Simulation summary

We ran GGA-PBEsol on randomly placed interstitial H atoms in TiSi2 (Fddd) (6.2 per 100 lattice sites) and found that its typical spacing from one hydrogen atom to the closest other hydrogen atom is 3.10 Å, its typical d_NN(H→Ti) is 1.82 Å, its typical d_NN(H→Si) is 1.79 Å, its typical spacing from one titanium atom to the closest other titanium atom is 3.18 Å, its typical d_NN(Ti→Si) is 2.53 Å and its typical spacing from one silicon atom to the closest other silicon atom is 2.51 Å.
When randomly placed H atoms on N sites in TaN (P-6m2) (5.9 per 100 lattice sites, or 12% of the N sites) is calculated with GGA-PBEsol, the typical spacing from one hydrogen atom to the closest other hydrogen atom is 3.00 Å, the typical d_NN(H→N) is 2.62 Å, the typical d_NN(H→Ta) is 2.04 Å, the typical spacing from one nitrogen atom to the closest other nitrogen atom is 2.87 Å, the typical d_NN(N→Ta) is 2.20 Å and the typical spacing from one tantalum atom to the closest other tantalum atom is 2.87 Å.
When a random distribution of interstitial hydrogen in molybdenum (Mo) (Im-3m) (3.0 for every 100 atomic sites of the perfect crystal) is calculated with GGA-PBEsol, the typical spacing from one hydrogen atom to the closest other hydrogen atom is 4.91 Å, the typical d_NN(H→Mo) is 1.83 Å and the typical spacing from one molybdenum atom to the closest other molybdenum atom is 2.69 Å.
We ran GGA-PBEsol on a random distribution of interstitial hydrogen in tantalum (Ta) (Im-3m) (12.0 for every 100 atomic sites of the perfect crystal) and found that its typical spacing from one hydrogen atom to the closest other hydrogen atom is 3.12 Å, its typical d_NN(H→Ta) is 1.90 Å and its typical spacing from one tantalum atom to the closest other tantalum atom is 2.80 Å.
When a random distribution of interstitial hydrogen in cobalt monosilicide (CoSi) (P213) (3.1 for every 100 atomic sites of the perfect crystal) is calculated with GGA-PBEsol, the typical spacing from one hydrogen atom to the closest other hydrogen atom is 3.66 Å, the typical d_NN(H→Co) is 1.65 Å, the typical d_NN(H→Si) is 2.07 Å, the typical spacing from one cobalt atom to the closest other cobalt atom is 2.70 Å, the typical d_NN(Co→Si) is 2.30 Å and the typical spacing from one silicon atom to the closest other silicon atom is 2.69 Å.